DFT results

We ran HSE06 on perovskite strontium hafnium sulfide and found that its computed direct band gap is 2.32 eV and its computed band gap with SOC is 2.22 eV. When orthorhombic lanthanum titanium trioxide is calculated with r²SCAN+U, the computed direct band gap is 1.15 eV. Experiment gives it a band gap of 0.2 eV (orthorhombic perovskite, Pbnm). We ran HSE06 on AgCdGaTe3 (space group C222_1) and found that its computed direct band gap is 1.28 eV and its computed band gap with SOC is 1.03 eV. We ran HSE06 on tetragonal perovskite barium titanium oxide and found that its computed direct band gap is 3.77 eV. Experimentally, BaTiO3 (P4mm) has a smallest direct gap of 3.05 eV (tetragonal, single crystal, 298 K, from k^2 extrapolation, optical absorption edge). When CsTmZnTe3 (space group Cmcm) is calculated with HSE06 (remark: 4f levels left out), the computed direct band gap is 2.11 eV. We ran HSE06 on Ba2Mg(BO3)2 (space group R-3m) and found that its computed direct band gap is 6.61 eV and its computed band gap with SOC is 6.61 eV. When K2ZrGe2O7 (space group C2/c) is calculated with HSE06, the computed direct band gap is 5.95 eV, the ρ is 4.03 g/cm^3 and the energy relative to the most stable decomposition products is -44 meV atom⁻¹. When ZrMoO4 (space group P2/c) is calculated with r²SCAN+U, the computed direct band gap is 1.42 eV. When Cs2TiS3 (space group Cmcm) is calculated with HSE06, the computed direct band gap is 2.23 eV and the computed band gap with SOC is 2.23 eV. We ran r2SCAN on Eu5Ru2O12 (space group C2/m) and found that its computed direct band gap is 0.30 eV. When Ag2MgSnSeS3 (space group Cm) is calculated with HSE06, the computed direct band gap is 1.44 eV. We ran HSE06 on kesterite Ag2ZnSnTe4 and found that its computed direct band gap is 0.85 eV. When SrMgF4 (space group Cmc21) is calculated with HSE06, the computed direct band gap is 9.25 eV. We ran HSE06 on Na2CdSnS4 (space group Pmn2_1) and found that its computed direct band gap is 2.77 eV, its computed band gap with SOC is 2.77 eV, its ρ is 3.10 g/cm^3 and its energy relative to the most stable decomposition products is 6 meV atom⁻¹. We ran HSE06 on KGaSi2O6 leucite (space group I4_1/a) and found that its computed direct band gap is 6.26 eV. We ran HSE06 on MgZnSi2P4 (space group I-4) and found that its computed direct band gap is 2.01 eV. We ran HSE06 on M-type GdTaO4 (space group C2/c) and found that its computed direct band gap is 5.90 eV. We ran HSE06 on Mg3Ga2S6 (space group R-3m) and found that its computed direct band gap is 2.37 eV. When cubic perovskite KUO3 is calculated with HSE06, the computed direct band gap is 3.77 eV. We ran HSE06 on SmTiO3Cl (space group C2/m) (remark: 4f levels left out) and found that its computed direct band gap is 5.00 eV and its computed band gap with SOC is 4.97 eV. When Li2CdGeO4 (space group Pmn21) is calculated with HSE06, the computed direct band gap is 4.36 eV, the computed band gap with SOC is 4.21 eV, the ρ is 4.67 g/cm^3 and the energy relative to the most stable decomposition products is -41 meV atom⁻¹. We ran HSE06 on Cs4SrH6 (space group R-3c) and found that its computed direct band gap is 3.98 eV, its ρ is 3.28 g/cm^3 and its energy relative to the most stable decomposition products is 28 meV atom⁻¹. We ran HSE06 on parakeldyshite (Na2ZrSi2O7) (space group P-1) and found that its computed direct band gap is 6.51 eV. We ran HSE06 on NaScP2S6 (space group Fdd2) and found that its computed direct band gap is 3.81 eV.